DFT results

Compound, Symmetry, Method, Remark, Formation energy [eV per atom]
KAlGeO₄, "P31c, No. 159", GGA-PBE, doubtful: it includes the strain energy of another functional's geometry, -2.17
ordered In₀.₂₅Ga₀.₂₅Al₀.₅Sb, "Cm, No. 8", rSCAN, doubtful: it includes the strain energy of another functional's geometry, -0.24
ordered Hf₁.₅Zr₁.₅SiO₈, "F222, No. 22", LAK, doubtful: it includes the strain energy of another functional's geometry, -3.63
hafnium tantalum oxide HfTa₃O₈, "I4/mmm, No. 139", GGA-PBE, doubtful: it includes the strain energy of another functional's geometry, -2.63
BaAlSiH, "P3m1, No. 156", r2SCAN meta-GGA, doubtful: it includes the strain energy of another functional's geometry, -0.53
Co-Ni-Al compound CoNi₄Al₅, "Cmmm, No. 65", BLYP, doubtful: it includes the strain energy of another functional's geometry, -0.61
ordered Cd₀.₄Hg₀.₂Zn₀.₄S, "R3m, No. 160", GGA-PBEsol, -, -0.60
B20 manganese monogermanide, -, GGA-PBE, -, -0.12
ordered Zn₀.₇₅Cd₀.₂₅Te₀.₂₅Se₀.₅S₀.₂₅, "Cm, No. 8", PBE+D3, doubtful: it includes the strain energy of another functional's geometry, -0.62
Tl₃VSeS₃, "R3m, No. 160", TPSS, doubtful: it includes the strain energy of another functional's geometry, -0.57
ordered Nb₀.₅Ta₀.₅VO₄, "Pm, No. 6", GGA-PBEsol, doubtful: it includes the strain energy of another functional's geometry, -2.71
MgCd₂TeS₂, "Cc, No. 9", r2SCAN meta-GGA, -, -0.95